PBE+D3(BJ) gives Zn2PCl (P3m1) (-2.4% biaxial strain in the (0001) plane) an elastic strain energy of 11.55 meV per atom and a mean biaxial stress (tension positive) of -3.607 GPa.